IrCu₂Ni (I4/mmm, #139) ((100) biaxial strain, ε = -1.6%) was studied in PBEsol, where its cell length c equals 7.209 Å, its calculated density equals 13.28 g cm⁻³, its ⟨dNN⟩ equals 2.523 Å, its minimum distance from Cu to its nearest neighbors equals 2.516 Å, its longest Cu–X distance (X = first-shell neighbor) equals 2.593 Å and its strain component in the direction normal to (100) equals 2.446 %.
Within LDA, Sn5Ge2Si3 (R3m) is found to have a density of states N(E) averaged over approximately EF ± 0.2 eV of 0.086 states/eV per atom.